Simulation summary

## AlHCl<sub>2</sub> on Ni(111)
rev-vdW-DF2 results
remark: this method missed its lab check; some starts fell apart, so it may be short-lived
adsorption energy (negative if bound): -1.73 eV
formation energy (against Al(s), HCl(g) and H2(g)): -3.40 eV

## the reaction Mo(acac)* + H* → Mo* + Hacac* on Mo(321), Hacac: acetylacetone (enol), acac: acetylacetonate
harmonic transition-state theory on optB88-vdW//rev-vdW-DF2 results
remark: the same calculation in rev-vdW-DF2 missed its lab check on barriers; a much lower path may exist; only an estimate, as no saddle converged
log10 of the forward rate constant in s⁻¹ (200 °C, per site at unit coverages): -13.3
log10 of the forward rate constant in s⁻¹ (300 °C, per site at unit coverages): -8.4
log10 of the forward rate constant in s⁻¹ (400 °C, per site at unit coverages): -5.0
log10 of the backward rate constant in s⁻¹ (300 °C, per site at unit coverages): 3.1